amorphous In-Ga-Zn-O (In:Ga:Zn = 2:3:1), O atom (bonded to 3 In; 3.95 Å from the defect) at an O vacancy (charge +2; the missing O was bonded to 1 In and 2 Ga; nearest metals In at 2.2 Å, Ga at 2.2 Å, Ga at 2.3 Å, In at 3.4 Å and Zn at 3.4 Å) by LAK on r2SCAN geometries (remark: such values missed their lab check; a learned potential made the glass) => ¹⁷O NMR quadrupolar coupling parameter C_Q 4.77 MHz
an O vacancy holding one H in amorphous InGaZnO4, mean over sites by HSE (remark: a learned potential made the glass; not checked against measurements; the RPA puts such levels lower in energy; leaves out sites that trap nothing, so probably too deep for the whole film; some of its traps are shallow in r2SCAN, and may ionise in a larger cell) => (+/-) transition level below the conduction band -0.80 eV, thermodynamic transition level ε(+1/-1) measured downwards from the CBM, after any downhill hop in each charge state -0.88 eV
fcc Ir(111) / 1 atomic plane of hcp Ti(0001) / fcc Ir(111) junction, lowest layer named first, shared in-plane supercell holding 16:13:16 surface cells, peak strain 1.8%, angle between close-packed rows across the lower interface 14°, across the upper 14°, metal on the two sides in twinned orientations by r²SCAN (remark: an idealized interface; a layer is distorted or partly rebuilt) => interlayer spacing at the bottom Ir/Ti interface 2.12 angstrom, Ir–Ti distance of closest approach between the Ti interlayer and the Ir beneath it 2.42 angstrom
amorphous HfO₂ with 6.7 OH per 100 Å² of surface, reaction O-H* + HfCp(OMe)3 → O-Hf(OMe)3* + CpH (HfCp(OMe)3 = (cyclopentadienyl)trimethoxohafnium) at a full inhibitor layer of bis(dimethylamino)dimethylsilane (bound by SiMe2(NMe2)2 + H* → SiC4H12N* + C2H7N; 1.7 per nm²), less one molecule per cell,, in-plane cell area 1.19 nm², pressure of the gas 10 Pa by transition-state theory on ωB97M-V//r2SCAN+rVV10 (remark: not checked against measurements; a higher saddle may lie on the way; one patch of a glass that a learned potential made; with estimated vibrations) => log10 of the net turnover frequency in s⁻¹ at 150 °C, neglecting competing reactions -5.2, log10 of the net turnover frequency in s⁻¹ at 250 °C, neglecting competing reactions -1.7, log10 of the net turnover frequency in s⁻¹ at 350 °C, neglecting competing reactions -1.8